Calculations on U2Co3Si (uranium cobalt silicide) in P6_3/mmc, no. 194 with optPBE-vdW yield a density of states within about 0.4 eV of the Fermi energy of 1.567 states/eV per atom, an electron spin polarization in an energy window around E_F of 6.28 % and a largest atomic spin magnetic moment of 0.267 μB. With r2SCAN, we obtain for the (11-20) surface of AgNiS2 in P63/mmc (8.3 Å film) a mean nearest-neighbor separation of 2.227 Å, a slab thickness between the outermost nuclei of 6.586 Å and a min. internuclear distance of 2.128 Å.